SbN2Se2 (C2/m); HSE12s; calculated band gap: 0.0 eV
La2Sr2O2Te3 (No. 12); DFT-r2SCAN; calculated band gap: 1.4 eV